Computed values

monoclinic Hg2Br3I (space group #8) by DFT (LDA) → harmonic mean of the directional hole effective masses 0.640 m0, isotropic shear modulus μ (Hill approximation) 7.57 GPa, Hill Young's modulus EH 19.46 GPa, Poisson's ratio from the Hill-averaged bulk and shear moduli 0.285
monoclinic Cd3InGa2Sb3S3 (space group #8) by HISS+SOC → harmonic mean of the directional hole effective masses 0.142 m0, CdGaSbS–CdInSbS mixing energy (R3m endmembers as reference) -0.788 meV per atom
NaBeP (space group P-6m2) by DFT-PBEsol → harmonic mean of the directional hole effective masses 0.590 m0, isotropic shear modulus μ (Hill approximation) 34.87 GPa, Hill Young's modulus EH 85.85 GPa, c11 178.3 GPa, c12 41.38 GPa
tetragonal Al2Se2Te (space group #109) by vdW-DF-cx (remark: doubtful) → harmonic mean of the directional hole effective masses 1.695 m0
InZnF3 (space group Pm-3m) by DFT-r2SCAN → harmonic mean of the directional hole effective masses 1.492 m0
monoclinic LiAg2In3O6 (space group #12) by AM05 → harmonic mean of the directional hole effective masses 1.568 m0
monoclinic Li2LaYTe4 (space group #10) by DFT-r2SCAN → harmonic mean of the directional hole effective masses 0.615 m0
rhombohedral Ga2PbBr6 (space group #146) by mTASK → harmonic mean of the directional hole effective masses 1.451 m0
rhombohedral CaPbTe2 (space group #166) by DFT-r2SCAN → harmonic mean of the directional hole effective masses 0.286 m0, isotropic shear modulus μ (Hill approximation) 24.59 GPa, Hill Young's modulus EH 61.49 GPa, c11 70.65 GPa, c12 20.63 GPa
KRbAl2Te4 (space group P2/m) by DFT-PBEsol → harmonic mean of the directional hole effective masses 0.916 m0
SrCd2TeO6 (space group R-3) by r²SCAN+D4 (remark: doubtful) → harmonic mean of the directional hole effective masses 3.138 m0
orthorhombic Ga3BP3Sb (space group #38) by AK13 → harmonic mean of the directional hole effective masses 0.247 m0
MgZn2SeTeS (space group Cm) by OFR2 (remark: doubtful) → harmonic mean of the directional hole effective masses 0.367 m0
cubic BeCuP (space group #216) by DFT-PBEsol → harmonic mean of the directional hole effective masses 0.260 m0, isotropic shear modulus μ (Hill approximation) 48.42 GPa, Hill Young's modulus EH 128.9 GPa, c11 182.2 GPa, c12 100.3 GPa
orthorhombic ScInN2 (space group #25) by DFT-r2SCAN (remark: doubtful) → harmonic mean of the directional hole effective masses 0.821 m0
rhombohedral Sc2CS (space group #160) by TASK (remark: doubtful) → harmonic mean of the directional hole effective masses 0.529 m0
ScBiS3 (space group R3c) by mTASK → harmonic mean of the directional hole effective masses 1.100 m0
rhombohedral MgPb4Se2Te3 (space group #160) by DFT-r2SCAN → harmonic mean of the directional hole effective masses 0.720 m0
monoclinic Sc3In2YN6 (space group #10) by DFT-r2SCAN (remark: doubtful) → harmonic mean of the directional hole effective masses 0.681 m0
rhombohedral SnPb3S3Se (space group #160) by DFT-r2SCAN → harmonic mean of the directional hole effective masses 0.120 m0
Ag2TlBiCl6 (space group R3) by SG4 (remark: doubtful) → harmonic mean of the directional hole effective masses 1.168 m0
tetragonal MgCdZn2Te4 (space group #111) by r²SCAN+D4 → harmonic mean of the directional hole effective masses 0.300 m0
SnSi2Ge3N8 (space group Pm) by mBEEF (remark: doubtful) → harmonic mean of the directional hole effective masses 1.501 m0
monoclinic Zn3HfTi2N6 (space group #12) by DFT-PBEsol (remark: doubtful) → harmonic mean of the directional hole effective masses 0.329 m0